Ag solute in NiSi (Pnma, #62) (rich limits from the elemental reference phases or the onset of spontaneous vacancy formation, neglecting secondary compound phases) was studied in r2SCAN meta-GGA (remark: this method missed its lab check; this route is in doubt), where its activation energy for Ni-vacancy-mediated diffusion at equilibrium under Ni-rich conditions, referenced to the most stable site equals 6.22 eV, its equilibrium activation energy for diffusion by the Si vacancy mechanism, relative to its most stable site (Ni-rich limit) equals 2.14 eV, its equilibrium activation energy for diffusion by the Ni vacancy mechanism, relative to its most stable site (Si-rich limit) equals 3.52 eV and its activation energy for Si-vacancy-mediated diffusion at equilibrium under Si-rich conditions, referenced to the most stable site equals 3.23 eV.
Within PBEsol on r2SCAN geometries, dissolved Ti in NiAl (Pm-3m) (rich limits set by the pure elements or spontaneous vacancies, ignoring other compounds) (remark: the same calculation in r2SCAN missed its lab check; this route is in doubt) is found to have an activation energy for Ni-vacancy-mediated diffusion at equilibrium under Ni-rich conditions, referenced to the most stable site of 6.55 eV, an equilibrium activation energy for diffusion by the Al vacancy mechanism, relative to its most stable site (Ni-rich limit) of 2.75 eV, an equilibrium activation energy for diffusion by the Ni vacancy mechanism, relative to its most stable site (Al-rich limit) of 3.20 eV and an activation energy for Al-vacancy-mediated diffusion at equilibrium under Al-rich conditions, referenced to the most stable site of 3.86 eV.